| Formula | Space group | Case | Theory | Frequency at 50% cumulative lattice thermal conductivity [cm^-1] | Frequency at 90% cumulative lattice thermal conductivity [cm^-1] |
|---|---|---|---|---|---|
| BaSr₂P₂O₈ | No. 166 | evaluated at temperature T = 300 K | r2SCAN meta-GGA | 56 | 185 |
| γ-In₂Se₃ | - | evaluated at temperature T = 300 K | r2SCAN+rVV10 | 21 | 37 |
| Cu₂Ca₃O₄Br₂ | No. 139 | evaluated at temperature T = 600 K | r2SCAN+rVV10 | 103 | 415 |
| TaIrMgO₆ | No. 102 | evaluated at temperature T = 600 K | r2SCAN meta-GGA | 57 | 178 |